First-principles data

glassy Ta0.2857O0.7143, Mg interstitial defect (Mg(i)), mean over sites by r2SCAN (remark: the same calculation in HSE06 failed its lab check; a learned potential made the glass) → (2+/+) double donor level above the valence band 3.49 eV, (+/0) donor level above the valence band 3.54 eV, (2+/0) transition level above the valence band 3.51 eV